Within PBE0-D3(BJ), the gas-phase reaction MnCp(CO)2(OH2) → MnCp(CO)(OH2) + CO is found to have a Mn-C bond length to the leaving ligand in the reactant of 1.765 Å, a total Wiberg-Mayer bond order to the leaving ligand of 1.13, a compliance-based force constant of the bond that breaks of 335 N/m, a net Bader charge on the leaving group in the reactant of -0.34 e and an electronic dissociation energy to frozen fragments of 255 kJ/mol.